Calculated properties

Task: estimate the r2SCAN result for CuZr6Se2 in P-62m, no. 189.
Answer: avg. Bader vol. (Zr) 18.2 Å^3, avg. Bader vol. (Cu) 19.4 Å^3 and avg. Bader vol. (Se) 24.3 Å^3

Task: estimate the r2SCAN result for Sn4RuNi in I4/mcm, no. 140.
Answer: avg. Bader vol. (Ni) 14.4 Å^3, avg. Bader vol. (Ru) 18.4 Å^3 and avg. Bader vol. (Sn) 20.9 Å^3

Q: What does r2SCAN give for CoTa2 in I4/mcm, no. 140?
A: The avg. Bader vol. (Ta) is 15.9 Å^3 and the avg. Bader vol. (Co) is 14.2 Å^3.

Q: What does r2SCAN give for Be2MgF6 in C2/c, no. 15?
A: The avg. Bader vol. (Mg) is 4.5 Å^3, the avg. Bader vol. (Be) is 1.3 Å^3 and the avg. Bader vol. (F) is 14.8 Å^3.